* SrCa23Ti4O32 in Cmmm: r²SCANh atomic volume 14.0 Å³ per atom
* indium iridium selenide (In<sub>7</sub>IrSe<sub>20</sub>) in No. 1: r²SCAN+rVV10 net magnetization 0.00 μB/atom